optB88-vdW//rev-vdW-DF2 run on SiClF3 adsorbed on the Si-terminated HfSi(210) surface (b < c < a) (remark: the same calculation in rev-vdW-DF2 missed its lab check on binding energies) finished: harmonic Gibbs free energy of adsorption at 10 Pa and 200 °C = 0.66 eV, harmonic Gibbs free energy of adsorption at 10 Pa and 300 °C = 0.89 eV, harmonic Gibbs free energy of adsorption at 10 Pa and 400 °C = 1.13 eV
rev-vdW-DF2 run on CH3CH2CH2CH3 on Al/Cu-terminated η2-CuAl(001) (axis setting b < c < a) (remark: this method missed its lab check on binding energies) finished: harmonic Gibbs free energy of adsorption at 10 Pa and 200 °C = 0.70 eV, harmonic Gibbs free energy of adsorption at 10 Pa and 300 °C = 0.92 eV, harmonic Gibbs free energy of adsorption at 10 Pa and 400 °C = 1.14 eV